cubic perovskite barium iridate by BEEF-vdW => spin magnetic moment of Ir 0.00 Bohr magnetons
Na2IrO3 in C2/m by PBE0 => spin magnetic moment of Ir 0.49 Bohr magnetons; vs experiment: ordered moment 0.22 μB (for Ir, zigzag order, neutron diffraction)
rutile-type iridium oxide by HSEsol => spin magnetic moment of Ir 0.40 Bohr magnetons
HoIr in Pm-3m by DFT-PBE (remark: 4f moments left out) => spin magnetic moment of Ir 0.00 Bohr magnetons
ZrIr in Pm-3m by rev-vdW-DF2 => spin magnetic moment of Ir 0.00 Bohr magnetons
CsCl-type LuIr by BEEF-vdW => spin magnetic moment of Ir 0.00 Bohr magnetons